Task: estimate the r2SCAN+rVV10 result for Pt₃GeSe₅ in No. 166.
Answer: E_f -0.38 eV atom⁻¹

Task: estimate the DFT (r2SCAN) result for TbInSiO5 in C2/c (remark: 4f levels left out).
Answer: calculated band-gap energy 4.23 eV

Q: What does DFT (r2SCAN) give for Au₃Ni₂Y in No. 29?
A: The mean atomic volume is 16.5 Å3/atom.

Q: What does r2SCAN+rVV10 give for AlCaC₂ in No. 2?
A: The total magnetic moment per atom is 0.00 μB/atom.